DFT results

Within ωB97M-V//ωB97X-D3(BJ), the gas-phase dissociation BCl3(OMe2)⁻ (in loosely held pieces) → BCl2(OMe2)⁻ (as loosely held pieces) + Cl (remark: not checked against measurements) is found to have a ΔE$_{diss}$(0 K) of 4.55 eV.
A F–H defect pair ($\mathrm{F_{i}}$–$\mathrm{H_{i}}$) in zinc-blende Si$_{0.5}$Ge$_{0.5}$ (an ordered alloy, charge 0, C3v symmetry, local vibrational mode: the 2nd highest of 5, mainly a stretch of Si-F) was studied in DFT (r2SCAN), where its proportion of the vibrational mode's kinetic energy localised on the fluorine of the defect equals 0.60, its fraction of the mode's kinetic energy on a Si atom 1.70 Å from the defect's F atom equals 0.38 and its angular deviation from ⟨111⟩ of the motion of the fluorine atom in the defect equals 0 degrees.
Within RPBE on r2SCAN+rVV10 geometries, one Ti atom on free-standing graphene with a six-atom hole (one ring) whose 6 rim atoms each carry one F (remark: the same calculation in r2SCAN+rVV10 missed its lab check; a lower state that displaces an atom of the sheet isn't counted) is found to have an E$_{sheet}$ + E$_{free}$ atom − E$_{sheet}$+atom at the most stable site of 1.48 eV and an energy of the most strongly bound site measured from the adatom state on the pristine sheet of -0.36 eV.
Within DD-r2SCAN, a Sn–vacancy defect pair ($\mathrm{Sn_{Ga}}$–$\mathrm{V_{Ga}}$) in alpha-gallium nitride (total magnetic moment 3 μB for q = +1 and 2 μB for q = 0) (remark: the spin is unsure; such values missed their lab check) is found to have a 0 K emission peak width (FWHM) for capture of a CBM electron by the +1 charge state of 0.38 eV and an emission FWHM at 0 K for hole capture in charge state 0 of 0.39 eV.
a freestanding (001)-oriented ZrO$_{2}$ thin film 6 cation layers thick, cut from the ferroelectric orthorhombic Pca2_1 phase (polar axis [001], (1×2) surface cell of 53 Å² with 3 × (F⁻ adsorbed on the P+ surface, F substituted for O on the P− surface)) was studied in r2SCAN+rVV10 (remark: not checked against measurements; includes the effect of the field from its faces' net charge; rough, as the bare film leaves this phase), where its energy change relative to the clean slab per surface charge pair added, with HF uptake and H$_{2}$O release (negative if favourable) equals -2.841 eV.
A Br atom (bonded to 3 Cu of the surface) of reacted SiBr4 (split into Br3Si (on Cu) and Br (on Cu)) on bare Cu(111) (coverage 1.14 per nm²) was studied in RPBE ΔSCF on r2SCAN+rVV10 geometries (remark: not checked against measurements; other products may be lower), where its Br 3d5/2 core-electron binding energy shift (ΔCEBE) relative to Br bound to Si in an isolated SiBr$_{4}$ molecule once the adsorbate-free substrate's work function is added equals -3.01 eV.
Hhfac adsorbed on Rh(211) (Hhfac: hexafluoroacetylacetone (enol)) was studied in r2SCAN+rVV10//rev-vdW-DF2 (remark: the same calculation in rev-vdW-DF2 missed its lab check; the slab's lower magnetic state isn't used), where its adsorption energy (negative values indicate binding) equals -2.77 eV and its ΔE$_{f}$ [H$_{2}$O(g)/CH$_{4}$(g)/HF(g)/H$_{2}$(g) reference] equals 7.79 eV.
the reaction Cu(hfac)2* → Cu(CF3C(O)CC(CF3)O)(hfac)* + H* on Al-terminated θ-CuAl2(001) precovered with 15.9 Al per nm² (1.83 nm² cell, hfac: hexafluoroacetylacetonate) was studied in rev-vdW-DF2 (remark: this method missed its lab check on clean surfaces' barriers; it may split as it lands; only an estimate, as no saddle converged), where its intrinsic activation energy of the surface step, from the adsorbed reactant equals 2.37 eV.